formula  symmetry  system  functional  remark  result  expt.
3C-silicon carbide  -  point defect $\mathrm{H_{i}}$, defect charge -1, concentration 1e20 cm⁻³, carrier-phonon scattering not included  PBEsol (partly with r2SCAN force constants) + T-matrix and Boltzmann transport  the same calculation in r2SCAN missed its lab check on dopants that give free carriers; the defect's scattering is probably a little low; may not be converged in the phonon mesh  lattice thermal conductivity κ$_L$ at 200 K 530 W/mK; lattice thermal conductivity κ$_L$ at 400 K 234 W/mK; lattice thermal conductivity κ$_L$ at 600 K 153 W/mK  -
C  Fd-3m  In on C's site, charge +1, 2 unpaired electrons, no free-carrier scattering, 1e20 defects/cm³  r2SCAN + T-matrix and Boltzmann transport  this method missed its lab check on dopants that give free carriers; leaves out scattering by the defect's spin or reorientation; rough, as its spin state depends on the k-points  lattice thermal conductivity κ$_L$ at 200 K 503 W/mK; lattice thermal conductivity κ$_L$ at 400 K 340 W/mK; lattice thermal conductivity κ$_L$ at 600 K 323 W/mK  -
wurtzite AlN  P63mc  Pt on Al's site, neutral, 3 unpaired electrons, 1e20 defects/cm³, averaged over directions  PBEsol (partly with r2SCAN force constants) + T-matrix and Boltzmann transport  the same calculation in r2SCAN missed its lab check; leaves out scattering by the defect's spin or reorientation  lattice thermal conductivity κ$_L$ at 200 K 136 W/mK; lattice thermal conductivity κ$_L$ at 400 K 93.8 W/mK; lattice thermal conductivity κ$_L$ at 600 K 69.5 W/mK  -
alpha-gallium(III) oxide  No. 167  averaged over crystallographic directions  HSE06 (partly with r2SCAN force constants) + Boltzmann transport (3- and 4-phonon and isotope scattering)  not checked against measurements  lattice thermal conductivity κ$_L$ at 200 K 25.0 W/mK; lattice thermal conductivity κ$_L$ at room temperature 14.7 W/mK; lattice thermal conductivity κ$_L$ at 400 K 10.5 W/mK; lattice thermal conductivity κ$_L$ at 600 K 6.88 W/mK  Ga2O3 (β, C2/m): thermal conductivity 21 W/(m K)
indium gallium zinc oxide  R3m  B on the Zn site, ordered structure, charge state +1, phonon-carrier scattering neglected, defect concentration 1×10²⁰ cm⁻³, directionally averaged  PBEsol (partly with r2SCAN force constants) + T-matrix and Boltzmann transport  the same calculation in r2SCAN missed its lab check on dopants that give free carriers; the defect's scattering is probably a little low; the real, disordered material conducts heat much less well  lattice thermal conductivity κ$_L$ at 200 K 29.7 W/mK; lattice thermal conductivity κ$_L$ at 400 K 13.7 W/mK; lattice thermal conductivity κ$_L$ at 600 K 8.92 W/mK  -
alpha-aluminum oxide  No. 167  averaged over crystallographic directions  PBEsol (partly with r2SCAN force constants) + Boltzmann transport (3- and 4-phonon and isotope scattering)  not checked against measurements  lattice thermal conductivity κ$_L$ at 200 K 70.6 W/mK; lattice thermal conductivity κ$_L$ at room temperature 36.5 W/mK; lattice thermal conductivity κ$_L$ at 400 K 25.0 W/mK; lattice thermal conductivity κ$_L$ at 600 K 15.8 W/mK  thermal conductivity 30 W/(m K) (hexagonal)